CuAl$_{2}$O$_{4}$ (copper(II) aluminate) (space group Fd$\bar{3}$m), substitutional sulfur impurity at the oxygen site, site fraction 1/16 by HSE06 hybrid DFT (remark: doubtful) -> net spin magnetic moment per cell 2 μB, maximum atom-resolved spin moment 0.836 μB
La2Pt2Pd4B (space group I4/mmm), Zn substituting for Pt, 1 in 8 by rev-vdW-DF2 (remark: doubtful: it includes the strain energy of another functional's geometry) -> energy of substitution 1.8 eV